* Cl/α-cristobalite SiO2(101) at a coverage of 4.9 nm⁻², etch step (*O)SiCl3 + HCl(g) → *OH + SiCl4(g) (HCl breaking the last Si-O back bond; once the site has reacted with 2 HCl), simulation cell of 1.63 nm²: HSE06-D3(BJ)//r2SCAN+rVV10 (remark: not checked against measurements) adsorption energy E_ads before reaction (negative = exothermic) -0.23 eV, relative energy of the separated products (separated reactants = 0) 0.54 eV, ΔEr for the most favorable site identified (isolated reactants → isolated products) 0.44 eV, E(adsorbed products) − E(separated reactants) 0.04 eV, energy required to desorb the volatile reaction product 0.50 eV